amorphous SiO2 with 4.1 OH per nm², reaction O-H* + Hf(NMe2)4 → O-Hf(NMe2)3* + HNMe2 (Hf(NMe2)4 = tetrakis(dimethylamido)hafnium) at a full inhibitor layer of trimethoxy(propyl)silane (bound by Si(nPr)(OMe)3 + H* → SiC5H13O2* + CH4O; 2.8 per nm²), 1.45 nm² cell
functional: ωB97M-V//r²SCAN+rVV10
remark: not checked against measurements; one patch of a glass that a learned potential made; the slab has a lower form
reaction energy between isolated reactants and isolated products: -0.09 eV

amorphous indium-gallium oxide (3:1 In:Ga), In atom (with a share of the trapped electrons; neighbours O at 2.20, 2.24 and 2.30 Å; nearest metal In at 2.89 Å; 1.87 Å from the defect) at an O vacancy (charge 0; the missing O was bonded to 4 In; nearest metals In at 1.9 Å, In at 2.1 Å, In at 2.3 Å, In at 3.0 Å and Ga at 3.2 Å)
functional: r2SCAN
remark: such values missed their lab check, which had only other elements; a learned potential made the glass; it may ionize in a larger cell
C_Q (e²qQ/h) of ¹¹⁵In: -351 MHz
EFG tensor asymmetry: 0.35

gas-phase EI fragmentation CH₂=CF + e⁻ → [CH₂C]⁺ + F + 2e⁻, parent molecule: 1-fluorovinyl radical
functional: B2GP-PLYP-D3(BJ)//ωB97X-D3(BJ)
remark: not checked against measurements
thermodynamic energy threshold E_thr at 0 K: 15.15 eV

beta-Ga₂O₃, iron at the gallium position (Fe_Ga), octahedral Ga site, charge +2, 3 unpaired electrons, no free-carrier scattering, 1e20 defects/cm³
functional: PBEsol (partly with r²SCAN force constants) + T-matrix and Boltzmann transport
remark: the same calculation in r2SCAN missed its lab check on dopants that give free carriers; the defect's scattering is probably a little low; leaves out scattering by the defect's spin or reorientation; the change in the bonds probably reaches beyond the atoms calculated; sensitive to a small gap between the defect's levels
defect contribution to the mean phonon scattering rate at 1.5 THz: 3.3 ns⁻¹
defect contribution to the mean phonon scattering rate at 2 THz: 12 ns⁻¹
defect contribution to the mean phonon scattering rate at 3 THz: 44 ns⁻¹
defect contribution to the mean phonon scattering rate at 4 THz: 63 ns⁻¹
defect contribution to the mean phonon scattering rate at 6 THz: 79 ns⁻¹

Si (Fd-3m) with Ga on 3.12% of the Si sites (1.5×10²¹ cm⁻³), periodic array of neutral dopants, at the undoped r2SCAN lattice, no spin-orbit coupling
functional: HSE06 on r²SCAN geometries
remark: not checked against measurements
impurity scattering potential for holes (rms matrix element times cell volume) at q = 0.82 Å⁻¹ and 0.32 eV from the valence band edge: 100 eV Å³

the reaction SiH2Cl* → SiHCl* + H* on Si-terminated NbSi2(10-12)
functional: harmonic transition-state theory on r²SCAN+rVV10//rev-vdW-DF2
remark: the same calculation in rev-vdW-DF2 missed its lab check on barriers
log10 k_fwd (s⁻¹) at 200 °C: 12.1
log10 k_fwd (s⁻¹) at 300 °C: 12.3
log10 k_fwd (s⁻¹) at 400 °C: 12.5
log10 kb (s⁻¹ per site, unit coverages) at 300 °C: 8.2

C₂H₄(a) → 2 CH₂(a) over the N/Ti-terminated TiN(100) facet
functional: RPBE//rev-vdW-DF2
remark: not checked against measurements
energy of reaction with all species adsorbed separately: 2.26 eV

a-In–Ga–Zn–O with cation ratio In:Ga:Zn = 5:1:6, O atom (bonded to 4 Zn; 2.95 Å from the defect) at an O vacancy holding one H (charge -1; as H on metal; the missing O was bonded to 2 In and 2 Zn; nearest metals In at 1.6 Å, In at 1.9 Å, In at 2.5 Å, Zn at 2.5 Å and Zn at 2.8 Å)
functional: HSE06 on r²SCAN geometries
remark: such values missed their lab check; a learned potential made the glass; it may ionize in a larger cell; metals trap two of the electrons, and in HSE06 such forms are almost never as stable as charge +1; includes a lasting rearrangement of the glass
¹⁷O QCC (C_Q): -3.86 MHz